Crystal; Symmetry; System; Method; Result
Pt7Ge3Si; P-6m2; -; DFT (PBEsol); enthalpy of formation -0.33 eV per atom
Fr2PdF6; Fm-3m; -; r2SCAN meta-GGA; "strong-absorption onset (α = 10 μm⁻¹) 4.256 eV; R(589 nm) 6.965 %; optical constant n at 589 nm 1.717; optical extinction coefficient at a wavelength of 589 nm 0.000; optical constant n at 193 nm 0.421; optical extinction coefficient at a wavelength of 193 nm 0.204"
LaYSbBi; #160; uniaxially strained by +2% along [112̄0], zero transverse strain; BEEF-vdW; density of states within about 0.2 eV of the Fermi energy 0.144 states/eV per atom
HfZrSnO₆; #156; -; DFT (PBEsol); enthalpy of formation -2.89 eV per atom